Computed values

An O atom (bonded to 2 Ga and 1 Zn at 1.84 to 1.98 Å) (the higher in coupling of 2 such) in InGaZnO4 in the amorphous state (undefected host, quenched structure no. 7) was studied in r2SCAN with semicore states (remark: such values missed their lab check; a learned potential made the glass), where its ¹⁷O QCC (C_Q) equals 6.11 MHz.